With evGW0@PBEsol, we obtain for chalcopyrite CuBSe2 (I-42d) a 50th-percentile optical transition energy of 5.526 eV.

Calculations on TlAgS (P4/nmm) with WC yield a 50th-percentile optical transition energy of 2.746 eV.

With evGW@r2SCAN, we obtain for ScN (P42/mnm) a 50th-percentile optical transition energy of 7.564 eV.

Calculations on B2AsP (P-4m2) (3 + 3 superlattice) with DD-PBE0 yield a 50th-percentile optical transition energy of 6.621 eV.